At the DFT (r2SCAN) level, Ba2Ga5Pt3 (Ibam) shows an electrons per atom (filled shells, Ga 4p) of 2.3 and a band centre from the Fermi level (filled shells, Ga 4p) of -3.15 eV.
At the DFT (r2SCAN) level, PdS4U2 (Fdd2) shows a calculated least direct gap of 0.22 eV and a calculated band gap with spin-orbit coupling of 0.00 eV.
According to r²SCAN+rVV10, Au2CuInTe4 (I-42m) has a mean Bader charge (Cu) of 0.20 e, a mean Bader charge (Au) of -0.26 e, a mean Bader charge (In) of 0.76 e and a mean Bader charge (Te) of -0.11 e.
According to r²SCAN+U, NiUO4 (Imma) has a mean Bader basin volume (Ni) of 9.3 Å³, a mean Bader basin volume (U) of 14.0 Å³ and a mean Bader basin volume (O) of 12.4 Å³.
At the DFT (r2SCAN) level, CaInGa (P-6m2) shows a states at the Fermi level per eV per atom of its element (Ca 3d) of 0.11, a states at the Fermi level per eV per atom of its element (In 5s) of 0.016, a states at the Fermi level per eV per atom of its element (In 5p) of 0.063, a states at the Fermi level per eV per atom of its element (Ga 4s) of 0.018 and a states at the Fermi level per eV per atom of its element (Ga 4p) of 0.069.
According to r²SCAN+rVV10, Li2BaPtCl8 (P-1) has an electron mass (along c) of 0.37 m_e, an electron mass (at 18° from the normal to the bc plane) of 7.2 m_e and an electron mass (at 18° from the normal to the ac plane) of 17 m_e.
According to r²SCAN+rVV10, C8H8N6O3 (P-1) has a mean electron effective mass of 4.30 m_e.
At the hybrid DFT (HSE06) level, CaYbBr4 (C2/m) shows a calculated band gap of 3.29 eV.